Simulation summary

PbGeS₂ [P2₁/c] was studied in HSE06+D3, where its heat of formation equals -0.45 eV per atom. Within r²SCAN, cubic calcium difluoride (without spin polarization) is found to have a heat of formation of -4.25 eV per atom. As measured, CaF2 (Fm-3m) has a formation enthalpy of -1220 kJ/mol, or -4.215 eV/atom (298 K). Ca₂Mg [Pnma] (without spin polarization) was studied in r2SCAN+rVV10, where its heat of formation equals -0.04 eV per atom. Within r²SCAN, Hf7WO16 [P1] is found to have a heat of formation of -3.52 eV per atom. C₄H₆O₃ [P2₁/c] was studied in r2SCAN+rVV10, where its heat of formation equals -0.53 eV per atom. Within r²SCAN, V₃GaC₂ [P6₃/mmc] is found to have a heat of formation of -0.60 eV per atom. In3GaBi4 [I-42m] was studied in r2SCAN+rVV10, where its heat of formation equals -0.02 eV per atom. Ti15MnSi16 [Cm] was studied in LDA, where its heat of formation equals -0.79 eV per atom. inverse trirutile Cr₂MoO₆ was studied in r²SCAN, where its heat of formation equals -2.27 eV per atom. Within r²SCAN, Ti3C [Immm] is found to have a heat of formation of -0.48 eV per atom. Within r²SCAN, BaRh₃Sb₂ [C2/m] is found to have a heat of formation of -0.61 eV per atom. Within r²SCAN, Y₃Ni₂Zn₉ [Immm] is found to have a heat of formation of -0.37 eV per atom.